Calculated properties

WC gives gallium niobate in F-43m a shear modulus (VRH average) of 16.07 GPa, a Young's modulus E in the Hill approximation of 45.42 GPa, an elastic stiffness coefficient c11 of 100.0 GPa, an elastic stiffness coefficient c12 of 80.11 GPa and an elastic stiffness coefficient c44 of 22.14 GPa.
vdW-DF3-opt2 predicts that O8Sr6Zr in Fm-3m has a shear modulus (VRH average) of 58.32 GPa, a Young's modulus E in the Hill approximation of 144.3 GPa, an elastic stiffness coefficient c11 of 175.2 GPa, an elastic stiffness coefficient c12 of 49.66 GPa and an elastic stiffness coefficient c44 of 55.54 GPa.
DFT (PBEsol) gives C7PbSi6 in I-4m2 a shear modulus (VRH average) of 152.0 GPa, a Young's modulus E in the Hill approximation of 364.1 GPa, an elastic stiffness coefficient c11 of 448.4 GPa, an elastic stiffness coefficient c12 of 29.64 GPa and an elastic stiffness coefficient c13 of 128.1 GPa.
PET-MAD-S 1.6 (machine-learned potential) predicts that HgSe5Sn4 in I4/m has a shear modulus (VRH average) of 16.95 GPa, a Young's modulus E in the Hill approximation of 45.89 GPa, an elastic stiffness coefficient c11 of 73.42 GPa, an elastic stiffness coefficient c12 of 48.04 GPa, an elastic stiffness coefficient c13 of 32.57 GPa and an elastic stiffness coefficient c33 of 98.08 GPa.